Computed values

When ZnCd3In2P2N8 (P1) is calculated with r2SCAN+D4 (remark: doubtful: it includes the strain energy of another functional's geometry), the mixing energy relative to Zn2InPN4 and Cd2InPN4 in the Pmn21 structure is 13.41 meV per atom.